* Ga2BiSbS4 [P2]: HSEsol (remark: doubtful: the cell and its end members may not have kept one structure) enthalpy of mixing ΔH_mix from the P2/c end members GaBiS2 and GaSbS2 -0.942 meV/atom